First-principles data

Sc₅Ni₂Te₂ (Pnma) / DFT (r2SCAN) / nearest-neighbour bond length d(Sc–Ni) 2.58 Å / nearest-neighbour bond length d(Sc–Te) 2.91 Å
VMnRu2 (P4/mmm) / DFT (r2SCAN) / elastic constant C11 371 GPa / elastic constant C12 174 GPa / elastic constant C13 161 GPa / elastic constant C33 285 GPa / elastic constant C44 106 GPa / elastic constant C66 125 GPa
Nb₃Ru₅ (Cmmm) / DFT (r2SCAN) / ρλ product along the least favorable axis 13.8 ×10⁻¹⁶ Ω m²
La₄InSi₃ (Pmm2) / DFT (r2SCAN) / magnetic moment per atom 0.00 Bohr magnetons per atom
RbZnNiCl₆ (C2) / hybrid DFT (HSE06) / calculated band-gap energy 1.50 eV
SrMnNb₂N₄ (Cmcm) / DFT (r2SCAN) / main component Vzz of the EFG tensor at Sr -5.54 ×10²¹ V/m² / EFG asymmetry parameter η at the Sr site 0.53 / Sr quadrupolar coupling constant CQ (absolute value) 40.9 MHz / position of the highest-frequency peak in the strontium NQR spectrum 6.65 MHz / main component Vzz of the EFG tensor at Mn -2.95 ×10²¹ V/m² / EFG asymmetry parameter η at the Mn site 0.18
lithium aluminum chloride (P2₁/c) / DFT (r2SCAN) / average Bader charge of Li 0.92 e / average Bader charge of Al 2.46 e / average Bader charge of Cl -0.85 e
LaPt4Zn (Cmmm) / DFT (r2SCAN) / compression modulus 169 GPa
Rb3ZnH5 (I4/mcm) / DFT (r2SCAN) / effective mass of electrons 0.79 mₑ
Ba4Cr2NbS9 (P321) / DFT (r2SCAN) / electron DOS mass mde 4.8 mₑ / conduction band effective density of states Nc at 300 K 2.7e+20 cm^-3 / spacing of the two lowest conduction bands in the spin channel of the CBM 0.00 eV / ΔE from CBM to opposite-spin CBM 0.02 eV / mh* 1.5 mₑ / hole density-of-states effective mass 1.8 mₑ
Na₂USn₂S₆ (C2/m) / r2SCAN+rVV10 / hole effective mass along the b axis 0.80 mₑ / effective hole mass along a direction 5° from the a axis 0.91 mₑ / hole mass 5° off the ab-plane normal 15 mₑ
Y₆MgZn₂ (Immm) / DFT (r2SCAN) / imaginary part of the interband dielectric function at 0.5 eV 81 / imaginary part of the interband dielectric function at 0.75 eV 51 / imaginary part of the interband dielectric function at 1 eV 37 / imaginary part of the interband dielectric function at 1.25 eV 31 / imaginary part of the interband dielectric function at 1.5 eV 22 / imaginary part of the interband dielectric function at 2 eV 12
La4YMg5 (P4/mmm) / DFT (r2SCAN) / elastic constant C11 46.4 GPa / elastic constant C12 30.9 GPa / elastic constant C13 29.1 GPa / elastic constant C33 43.2 GPa / elastic constant C44 36.7 GPa / elastic constant C66 40.8 GPa
Mn₂Pt₅Cu (I4/mmm) / DFT (r2SCAN) / calculated band-gap energy 0.00 eV
La₂AgAu (Pmc2₁) / DFT (r2SCAN) / imaginary part of the interband dielectric function at 3 eV 8.4 / imaginary part of the interband dielectric function at 5 eV 5.7
Cs₂KZnF₆ (Fm3̄m) / DFT (r2SCAN) / average Bader charge of Cs 0.92 e / average Bader charge of K 0.89 e / average Bader charge of Zn 1.70 e / average Bader charge of F -0.74 e
HfFeSn (P-62m) / DFT (r2SCAN) / Hf-5d N(EF) per eV per Hf atom 0.28 / Fe-3d N(EF) per eV per Fe atom 0.56 / Sn-5s N(EF) per eV per Sn atom 0.008 / Sn-5p N(EF) per eV per Sn atom 0.11
MgNiSiO₄ (Pnma) / r2SCAN+U shifted to the HSE06 gap / zero-frequency electronic refractive index 1.72 / high-frequency dielectric constant ε∞ 2.97 / optical constant n at 589 nm 1.74 / birefringence Δn at long wavelengths 0.056 / birefringence at 589 nm 0.060 / Vd 58
FeIr₅In₄ (P4/mmm) / DFT (r2SCAN) / density of states at the Fermi level 0.37 per eV per atom
CaRuO₄ (I4₁/amd) / r2SCAN shifted to the HSE06 gap / zero-frequency electronic refractive index 2.11 / high-frequency dielectric constant ε∞ 4.47 / optical constant n at 589 nm 2.27 / birefringence Δn at long wavelengths 0.182 / birefringence at 589 nm 0.194 / optical absorption edge at 1 μm⁻¹ (direct transitions only) 2.65 eV
Ca₂P₂S₆ (R3̄) / r2SCAN+rVV10 / elastic constant C11 76.2 GPa / elastic constant C12 25.0 GPa / elastic constant C13 8.0 GPa / elastic constant C33 25.5 GPa / elastic constant C44 8.3 GPa / elastic constant C14 -0.1 GPa
AgAu₂Zn₆ (C2/m) / DFT (r2SCAN) / ⟨V_Bader⟩(Ag) 16.8 Å3 / ⟨V_Bader⟩(Au) 21.0 Å3 / ⟨V_Bader⟩(Zn) 13.0 Å3
La₃Co₂ScO₉ (P3̄m1) / r2SCAN with spin–orbit coupling / valence-band spin splitting 0.00 meV / valence-band linear Rashba/Dresselhaus spin-splitting coefficient 0.00 eV Å / energy separation of the spin-split conduction bands 0.00 meV / k-linear conduction-band spin-splitting coefficient 0.00 eV Å
ErTaO4 (C2/c) / DFT (r2SCAN) / hole mass 17° off the ab-plane normal 1.2 mₑ / effective hole mass along a direction 17° from the a axis 3.1 mₑ / hole effective mass along the b axis 6.7 mₑ